According to r²SCAN, AuFe2Hf3 (P4/mmm) has a ρλ along the worst axis of 81.0 ×10⁻¹⁶ Ω m².
According to r²SCAN, Ge4InSr2Zn3 (P-4m2) has a ρλ along the worst axis of 328 ×10⁻¹⁶ Ω m².
According to r²SCAN, Co5NiPt2 (Pbam) has a ρλ along the worst axis of 9.94 ×10⁻¹⁶ Ω m² and a spin polarization of the current of 64 %.
According to r²SCAN, LaPdPtZn2 (Imm2) has a ρλ along the worst axis of 18.8 ×10⁻¹⁶ Ω m².